{"compound": "(110) 180° domain wall in tetragonal KNbO3", "system": "at -3% biaxial strain across the polar axis", "method": "HSE06 on r2SCAN+rVV10 geometries", "remark": "not checked against measurements; the path didn't fully converge; may not be converged with the cell's length", "areal energy barrier for rigid domain-wall motion by one step [mJ/m²]": 256.6}